According to DFT-r2SCAN, a vacancy of Zr next to interstitial H in HfZrO4 (Pc) (polar orthorhombic phase, Hf and Zr in alternate (001) planes, charge -3) (remark: such values missed their lab check, which had only other elements; the frozen core may make Hf's shifts 10 to 20% too large) has an initial-state Hf 4f binding-energy shift from the perfect crystal (one atom 3.2 Å from the defect's centre) of -0.27 eV, an initial-state Hf 4f binding-energy shift from the perfect crystal (one atom 3.4 Å from the defect's centre) of -0.59 eV, an initial-state Hf 4f binding-energy shift from the perfect crystal (one atom 3.7 Å from the defect's centre) of -0.72 eV and an initial-state Hf 4f binding-energy shift from the perfect crystal (one atom 3.8 Å from the defect's centre) of -0.53 eV.

According to DFT-r2SCAN, interstitial Hf in monoclinic HfO2 (P21/c) (charge +4) (remark: such values missed their lab check, which had only other elements; the frozen core may make Hf's shifts 10 to 20% too large) has an initial-state Hf 4f binding-energy shift from the perfect crystal (one atom 0.0 Å from the defect's centre) of 0.81 eV, an initial-state Hf 4f binding-energy shift from the perfect crystal (one atom 2.7 Å from the defect's centre) of 1.00 eV, an initial-state Hf 4f binding-energy shift from the perfect crystal (one atom 2.9 Å from the defect's centre) of 0.89 eV, an initial-state Hf 4f binding-energy shift from the perfect crystal (one atom 3.0 Å from the defect's centre, the lower in value of 2 sorts there) of 0.79 eV, an initial-state Hf 4f binding-energy shift from the perfect crystal (one atom 3.0 Å from the defect's centre, the higher in value of 2 sorts there) of 0.91 eV and an initial-state Hf 4f binding-energy shift from the perfect crystal (one atom 3.2 Å from the defect's centre) of 0.66 eV.